Simulation summary

- YLaH4 (space group I41/amd, tetragonal): DFT-r2SCAN volume 13.4 Å³/atom
- RhCoO3 (space group R3c, rhombohedral): DFT-r2SCAN volume 9.5 Å³/atom
- ZrScAg3Te5 (space group R3m, rhombohedral): r2SCAN+rVV10 volume 26.7 Å³/atom
- Zn3CuPd2 (space group P4/mmm, tetragonal), no spin: DFT-r2SCAN volume 13.4 Å³/atom
- MoLaO3 (space group R-3c, rhombohedral): r2SCAN+U volume 13.4 Å³/atom
- SnZrBi2S6 (space group P21/m, monoclinic): r2SCAN+rVV10 volume 23.7 Å³/atom
- ZrMnFe (space group Cmcm): DFT-r2SCAN volume 15.3 Å³/atom
- SnZrGe (space group P-1, triclinic): DFT-r2SCAN volume 24.4 Å³/atom
- Fe7Ge (space group C2/m, monoclinic): r2SCAN+rVV10 volume 11.8 Å³/atom
- K5GeO3(NH)(NH2) (space group P-1): DFT-r2SCAN volume 16.0 Å³/atom
- Ru3MgSb3 (space group P1, triclinic): r2SCAN+rVV10 volume 18.0 Å³/atom
- Sn2Sb2O5 (space group P21/c, monoclinic): r2SCAN+rVV10 volume 15.3 Å³/atom